According to r2SCAN+rVV10, a Ga dangling bond back-bonded to three As atoms near the Al$_2$O$_3$/In$_{0.5}$Ga$_{0.5}$As(110) interface (1.2 Å into the In0.5Ga0.5As from interface 1, the upper (110) face of In0.5Ga0.5As against Al2O3, total charge 0, reaction: Ga-H + H′2 → Ga-H′ + HH′) (remark: one path at one site in one model; not checked against measurements) has an E(initial) w.r.t. isolated passivated site (q = 0) + gas-phase H$_2$ of 0.48 eV, a saddle-point energy measured from the neutral passivated site and a gas-phase H$_2$ molecule at infinite separation of 1.20 eV and a product-state energy referenced to the isolated neutral passivated defect and gaseous H$_2$ of 0.00 eV.

According to HISS, a threefold-coordinated Si atom bonded to one Ge, one O and one Si near the interface of SiO$_2$ with Si$_{0.5}$Ge$_{0.5}$(001) pseudomorphically strained to Si (0.7 Å into the Si0.5Ge0.5 from interface 2, total charge 0, reaction: Si-H + H′2 → Si-H′ + HH′) (remark: one path at one site in one model; the reactants have a lower arrangement; the same calculation in HSE06 missed its lab check) has an E(initial) w.r.t. isolated passivated site (q = 0) + gas-phase H$_2$ of 0.67 eV.

According to RPBE, a Si dangling bond (backed by two O and one Si) near the interface of SiO2 on Si(111) (1.4 Å into the amorphous SiO2 from interface 1, total charge 0, reaction: Si-H + H′2 → Si-H′ + HH′) (remark: one path at one site in one model; the same calculation in HSE06 missed its lab check) has an E(initial) w.r.t. isolated passivated site (q = 0) + gas-phase H$_2$ of 0.39 eV, a saddle-point energy measured from the neutral passivated site and a gas-phase H$_2$ molecule at infinite separation of 2.32 eV and a product-state energy referenced to the isolated neutral passivated defect and gaseous H$_2$ of 0.40 eV.